amorphous SiO₂/HfO₂ gate stack with 50% Eu–50% Ho oxide dipole layer by DFT-r2SCAN (remark: a learned potential made the glass) → Vth change -0.386 V, additional thickness 2.61 Å, (E − E_crystalline oxide) per cation -0.129 eV
amorphous SiO₂/HfO₂ gate stack with 75% Ga–25% Lu oxide dipole layer by DFT-r2SCAN (remark: a learned potential made the glass) → Vth change 0.020 V, additional thickness 2.20 Å, (E − E_crystalline oxide) per cation 0.269 eV